Calculations on the Pt(Ni) defect in CoNi2Cu3Al6 (Cmmm) (1 in 4) with MACE-MPA-0 (machine-learned potential) yield a ΔE_sub of -0.55 eV.
With hybrid DFT (HSE06), we obtain for the Hg(In) defect in InBi (P-6m2) (1 in 18) (remark: doubtful) a ΔE_sub of -0.09 eV.
With DFT (PBEsol), we obtain for the Ni(Co) defect in L12 TaCo3 (1 in 24) a ΔE_sub of -0.13 eV.
Calculations on the Ir(Fe) defect in CuAl2-type FeSn2 (1 in 8) with DFT (r2SCAN) (remark: not the ground state) yield a ΔE_sub of -0.99 eV.
Calculations on the Cd(Cu) defect in Hf3Co2Cu (P4/mmm) (1 in 4) with PET-OMat-S (machine-learned potential) yield a ΔE_sub of 0.85 eV.
Calculations on the Sn(Ga) defect in CaGaAlS4 (C2/c) (1 in 6) with PBEsol+D3 (remark: doubtful: it includes the strain energy of another functional's geometry) yield a ΔE_sub of 1.47 eV.
With optPBE-vdW, we obtain for the Y(Mo) defect in α-MoB2 (P6/mmm) (1 in 8) a ΔE_sub of -1.53 eV.
Calculations on the Al(Ge) defect (next to 4 Ge and 4 Hf) in HfAgGe2 (P4/nmm) (1 in 16) with BEEF-vdW (remark: doubtful: it includes the strain energy of another functional's geometry) yield a ΔE_sub of -0.06 eV.
With AM05, we obtain for the Cd(Pd) defect (next to 7 Ge and 1 Pd) in Pd3Ge4 (R-3m) (1 in 12) (remark: doubtful: it includes the strain energy of another functional's geometry) a ΔE_sub of 1.76 eV.
Calculations on the Bi(W) defect in monoclinic WP2 (1 in 12) with DFT (r2SCAN) yield a ΔE_sub of 5.43 eV.
Calculations on the Au(Pd) defect (site 2 of 2) in Ti3Pd4Ag (Pmma) (1 in 16) with PET-OMat-S (machine-learned potential) yield a ΔE_sub of 0.33 eV.
With hybrid DFT (HSE06), we obtain for the Cl(O) defect (site 2 of 6) in NbTi3O8 (Pmm2) (1 in 16) (remark: doubtful: it includes the strain energy of another functional's geometry) a ΔE_sub of 2.94 eV.
Calculations on Cl substituting for Se in Sc2CuSe4 (I41/amd) (1 in 16) with PET-MAD-S 1.6 (machine-learned potential) yield a ΔE_sub of -1.75 eV.
Calculations on Ga substituting for Sn (site 3 of 3) in MgLa2Pt3Sn4 (C222) (1 in 12) with DFT (r2SCAN) yield a ΔE_sub of 0.00 eV.
Calculations on the Sb(Si) defect in LaGa2Si2 (P-3m1) (1 in 18) with DFT (PBEsol) yield a ΔE_sub of -0.05 eV.
With MACE-MPA-0 (machine-learned potential), we obtain for the Co(Rh) defect in Y2Ir3Rh (R-3m) (1 in 4) a ΔE_sub of 0.61 eV.
Calculations on the Bi(Ge) defect (site 1 of 2) in IrPd3Ge2Si2 (Pm) (1 in 8) with PET-OMat-S (machine-learned potential) yield a ΔE_sub of 1.53 eV.
With MACE-MPA-0 (machine-learned potential), we obtain for Ag substituting for Pt in Ti2Pt (I4/mmm) (1 in 9) a ΔE_sub of 2.08 eV.
With DFT (PBEsol), we obtain for the Bi(Te) defect (next to 6 Pb) in PbSnSeTe (R-3m) (1 in 8) (remark: doubtful) a ΔE_sub of 1.24 eV.
Calculations on the Ni(Ag) defect in MgTiAuAg (F-43m) (1 in 8) with DFT (r2SCAN) yield a ΔE_sub of -0.24 eV.
With hybrid DFT (HSE06), we obtain for Cd substituting for In (site 2 of 5) in In5GaP3As3 (Pm) (1 in 10) (remark: doubtful: it includes the strain energy of another functional's geometry) a ΔE_sub of 1.12 eV.
Calculations on Li substituting for Al (11-fold site) in delta-Pd2Al3 (P-3m1) (1 in 18) with MACE-MPA-0 (machine-learned potential) yield a ΔE_sub of 0.54 eV.
Calculations on the I(Te) defect (site 2 of 3) in Cd2ZnTe3 (Cc) (1 in 18) with r2SCAN+SOC (remark: doubtful: it includes the strain energy of another functional's geometry) yield a ΔE_sub of 1.00 eV.
Calculations on the Cl(O) defect (site 3 of 3) in double perovskite Sr2InSbO6 (1 in 24) with DFT (PBEsol) yield a ΔE_sub of 3.11 eV.
With r2SCAN+SOC, we obtain for In substituting for Zn (8-fold site) in Ca4Zn3Sn (R-3m) (1 in 12) a ΔE_sub of -0.89 eV.
Calculations on the Li(Cu) defect in SrCu2O3 (Cmmm) (1 in 12) with vdW-DF2 (remark: doubtful: it includes the strain energy of another functional's geometry) yield a ΔE_sub of -2.30 eV.
With DFT (PBEsol), we obtain for Nb substituting for Zn in ZnAl2O4 spinel (Fd-3m) (1 in 8) a ΔE_sub of 3.85 eV.
With DFT (r2SCAN), we obtain for the Si(P) defect (site 1 of 2) in ordered AlP0.5As0.5 (R3) (1 in 8) a ΔE_sub of 2.20 eV.
With DFT (PBEsol), we obtain for Zr substituting for Y in YAl6 (P4/nbm) (1 in 4) a ΔE_sub of 0.80 eV.
Calculations on the Sc(Ta) defect (site 1 of 2) in Ta2TiSiC4 (P3m1) (1 in 8) with DFT (PBEsol) yield a ΔE_sub of -0.71 eV.
Calculations on Br substituting for Se (site 3 of 3) in Sc6BSe5 (C2/m) (1 in 15) with r2SCAN+rVV10 yield a ΔE_sub of 1.10 eV.
With DFT (r2SCAN), we obtain for the Si(As) defect (9-fold site) in ScRh6As4 (P-6m2) (1 in 12) a ΔE_sub of -1.16 eV.